Calculated properties

elemental silicon, (Liᵢ–V_Si) defect complex, charge +1, spin 1, about Cs symmetry, nucleus: Li with 3 Si at 2.45 to 2.54 Å, part of the defect, 2.45 Å from the atom with the most spin | r2SCAN on HSE06 geometries | isotropic ⁷Li hyperfine coupling a: 10.8 MHz | axial ⁷Li hyperfine coupling b (A∥ = a + 2b): -2.55 MHz | quadrupole coupling eQVzz/h of ⁷Li: -0.12 MHz | net spin on the atom (in its Voronoi cell): 0.290 electrons
indium gallium zinc oxide [#10], (Li_Zn–F_O) defect complex, Ga and Zn ordered in rows, charge +1, spin 1/2, on the O site with 3 In and 1 Zn at a mean 2.12 Å, about Cs symmetry, nucleus: Li with 4 O at 1.90 to 2.13 Å and 1 F at 2.08 Å, part of the defect, 2.13 Å from the atom with the most spin | r2SCAN on HSE06 geometries | isotropic ⁷Li hyperfine coupling a: -1.36 MHz | axial ⁷Li hyperfine coupling b (A∥ = a + 2b): 1.61 MHz | quadrupole coupling eQVzz/h of ⁷Li: 0.15 MHz | net spin on the atom (in its Voronoi cell): -0.003 electrons
gallium(III) nitride, Li_Ga, charge -1, spin 1/2, about C3v symmetry, nucleus: Li with 3 N at 1.96 Å, part of the defect, 2.45 Å from the atom with the most spin | hybrid DFT (HSE06) | isotropic ⁷Li hyperfine coupling a: -6.51 MHz | axial ⁷Li hyperfine coupling b (A∥ = a + 2b): 2.46 MHz | quadrupole coupling eQVzz/h of ⁷Li: -0.40 MHz | field-gradient asymmetry η: 0.00 | net spin on the atom (in its Voronoi cell): 0.018 electrons | net s spin on the atom (in its PAW sphere): -0.001 electrons
quartz (silicon dioxide) [#154], Liᵢ, charge 0, spin 1/2, about C1 symmetry, nucleus: Li with 4 O at 1.82 to 2.03 Å and 1 Si at 2.58 Å, part of the defect, 2.68 Å from the atom with the most spin | DD-PBE0 on HSE06 geometries (remark: this charge is never the stable one; its structure isn't quite that of the measured centre) | isotropic ⁷Li hyperfine coupling a: 2.22 MHz | axial ⁷Li hyperfine coupling b (A∥ = a + 2b): 0.88 MHz | quadrupole coupling eQVzz/h of ⁷Li: -0.12 MHz | net spin on the atom (in its Voronoi cell): 0.005 electrons